Task: estimate the hybrid DFT (HSE06) result for Zr-site Sc in c-N4Zr3 (space group I-43d).
Answer: acceptor ionization energy (0/-1) 0.00 eV and charge-state transition level (0/-1) under the CBM 1.56 eV

Q: What does DFT (r2SCAN) give for DyMn12(100) surface (space group I-4m2) (Mn-terminated, with Mn and 4 Mn beneath and, on the other side, DyMn4-terminated, with Mn beneath)?
A: The mean surface excess energy per unit area is 1.72 J m⁻² and the azimuthally averaged mean surface stress (tensile > 0) is 0.0 N/m.